Simulation summary

crystal & case & functional & result \\
\hline
gaseous MoOCl(OiPr)⁺ & doublet, cation of: chloro(isopropoxo)oxomolybdenum & ωB97X-D3(BJ) & smallest molybdenum–oxygen internuclear separation (central atom to ligand) 1.632 angstrom; max. central atom-ligand distance d(Mo-O) 1.761 angstrom; molybdenum–chlorine distance 2.192 angstrom; Cl-Mo-O bond angle (min.) 113 degrees; largest Cl–Mo–O bond angle 117 degrees; angle O-Mo-O 112 degrees \\
gaseous MoO(OMe)⁻ & triplet, anion of: methoxooxomolybdenum & ωB97X-D3(BJ) & smallest molybdenum–oxygen internuclear separation (central atom to ligand) 1.705 angstrom; max. central atom-ligand distance d(Mo-O) 1.918 angstrom; angle O-Mo-O 145 degrees \\